elemental silicon-I, (Sb_Si–Pt_Si) defect complex, charge 0, spin 1/2, about Cs symmetry, nucleus: Si with 3 Si at 2.33 to 2.35 Å and 1 Sb at 2.53 Å, 4.07 Å from the atom with the most spin by PBEsol on HSE06 geometries (remark: the isotropic part lacks core polarization) -> A_iso(²⁹Si) -11.7 MHz, axial component b of the ²⁹Si hyperfine tensor (A∥ = a + 2b) -3.57 MHz